Computed values

clean Mo(110), surface Mo atom (bonded to H and 10 Mo, and to 2 C and Ru of the adsorbate; 0.1 Å above the adsorbate-free surface's top heavy atom) beside intact adsorbed (benzene)(1,3-cyclohexadiene)ruthenium, adsorbed at a surface density of 0.89 × 10¹⁴ per cm² / r2SCAN on r2SCAN+rVV10 geometries (remark: partly dissociated, with a bond stretched by over 18%) / ground-state QTAIM charge of Mo: 0.32 e / Bader charge of Mo with the core hole (hole charge included): -0.13 e